DFT results

[the Bethe-Salpeter equation (on r2SCAN's bands, from G0W0's gap)] GeSO4 (space group Pnma), gap: G0W0: computed first bright exciton energy (based on the G0W0 gap) = 6.66 eV
[hybrid DFT (HSE06)] YTh2TaO8 (space group P2/c): computed direct band gap = 5.36 eV, computed band gap in the presence of spin-orbit coupling = 4.99 eV, D_calc = 8.74 g/cm^3, decomposition energy (negative if stable) = 54 meV per atom
[a learned potential, quasi-harmonic to first order, on a structure that the potential relaxed and DFT didn't] MgPd6CuB (space group No. 216): MLIP-predicted CLTE at T = 300 K, averaged over the three axes = 10.9 ppm/K, average linear CTE (300–1000 K, MLIP) = 11.6 ppm/K, average Grüneisen parameter at 300 K from a machine-learning potential = 1.98, thermal pressure coefficient at 300 K from a machine-learning potential = 5.37 MPa/K, αa(300 K) from a machine-learned interatomic potential = 10.9 ppm/K, coefficient of thermal expansion in the b direction at 300 K calculated with a machine learning interatomic potential = 10.9 ppm/K
[hybrid DFT (HSE06)] Ga5P3Se2S (space group Pmm2): ΔEf = -0.6 eV atom⁻¹